Computed values

AgCdAlTe3 (space group Cm), +1.6% biaxial strain parallel to (001) by r²SCAN -> mean electron effective mass 0.12 m_e
Pb3Zn3S2Se4 (space group P3m1) by TASK -> mean electron effective mass 0.89 m_e